- Zr5Te2Se2 (C2/m): LDA minimum distance from Se to its nearest neighbors 2.709 Å, maximum distance from Se to its first-shell neighbors 2.832 Å
- W2SSe3 (C2/m): r²SCAN+D3(BJ) minimum distance from Se to its nearest neighbors 2.524 Å, maximum distance from Se to its first-shell neighbors 2.539 Å
- Sb4Se3SI4 (Pm): PBE+D3(BJ) minimum distance from Se to its nearest neighbors 2.640 Å, maximum distance from Se to its first-shell neighbors 2.801 Å
- monoclinic Cr3Se4 (C2/m): PBE minimum distance from Se to its nearest neighbors 2.505 Å, maximum distance from Se to its first-shell neighbors 2.655 Å
- TaMoSe4 (Cm): PBE+D3(BJ) minimum distance from Se to its nearest neighbors 2.544 Å, maximum distance from Se to its first-shell neighbors 2.576 Å
- ordered GeS0.25Se0.75 (Pm): rVV10 minimum distance from Se to its nearest neighbors 2.618 Å, maximum distance from Se to its first-shell neighbors 2.631 Å
- KAg3Se2 (C2/m): PBEsol minimum distance from Se to its nearest neighbors 2.581 Å, maximum distance from Se to its first-shell neighbors 2.726 Å
- GeSSe (Cc): PBE minimum distance from Se to its nearest neighbors 2.394 Å, maximum distance from Se to its first-shell neighbors 2.397 Å
- Ge4SSe2Te (Pm): rev-vdW-DF2 minimum distance from Se to its nearest neighbors 2.577 Å, maximum distance from Se to its first-shell neighbors 2.618 Å
- trigonal Se (P3221), +1.6% biaxial strain in the (10-10) plane, other dimensions held: PBE+D3(BJ) minimum distance from Se to its nearest neighbors 2.445 Å, maximum distance from Se to its first-shell neighbors 2.449 Å
- Sb4SSe2Te3 (Cm): PBE+D3(BJ) minimum distance from Se to its nearest neighbors 2.790 Å, maximum distance from Se to its first-shell neighbors 2.997 Å
- PtPdSe4 (P21/c): rev-vdW-DF2 minimum distance from Se to its nearest neighbors 2.441 Å, maximum distance from Se to its first-shell neighbors 2.479 Å
- SbSeS (C2/m): PBE+D3(BJ) minimum distance from Se to its nearest neighbors 2.389 Å, maximum distance from Se to its first-shell neighbors 2.823 Å
- CuSe2O5 (copper diselenite) (C2/c): r²SCAN+D3(BJ) (remark: not the ground state) minimum distance from Se to its nearest neighbors 1.676 Å, maximum distance from Se to its first-shell neighbors 1.838 Å
- ordered WS1.25Se0.75 (Pm): r²SCAN+D3(BJ) minimum distance from Se to its nearest neighbors 2.521 Å, maximum distance from Se to its first-shell neighbors 2.531 Å
- ordered SnS1.5Se0.5 (Pm): PBE+D3(BJ) minimum distance from Se to its nearest neighbors 2.690 Å, maximum distance from Se to its first-shell neighbors 2.693 Å
- Hf3ZrSe8 (P2/m): PBE+D3(BJ) minimum distance from Se to its nearest neighbors 2.669 Å, maximum distance from Se to its first-shell neighbors 2.684 Å
- PbGeSSe (Pm): rev-vdW-DF2 minimum distance from Se to its nearest neighbors 2.606 Å, maximum distance from Se to its first-shell neighbors 3.242 Å
- Nb2W2SSe7 (Pm): PBE+D3(BJ) minimum distance from Se to its nearest neighbors 2.531 Å, maximum distance from Se to its first-shell neighbors 2.602 Å
- HfSnS2Se2 (Pm): PBE+D3(BJ) minimum distance from Se to its nearest neighbors 2.682 Å, maximum distance from Se to its first-shell neighbors 2.729 Å
- PbTiTa2Se8 (Cm): PBEsol minimum distance from Se to its nearest neighbors 2.360 Å, maximum distance from Se to its first-shell neighbors 2.690 Å
- HgZn7Se4S4 (Pm): PBE minimum distance from Se to its nearest neighbors 2.462 Å, maximum distance from Se to its first-shell neighbors 2.654 Å
- TiPt3SSe7 (Pm): r²SCAN+D3(BJ) minimum distance from Se to its nearest neighbors 2.487 Å, maximum distance from Se to its first-shell neighbors 2.729 Å
- RbBSe3 (P21/c): r2SCAN minimum distance from Se to its nearest neighbors 2.046 Å, maximum distance from Se to its first-shell neighbors 2.088 Å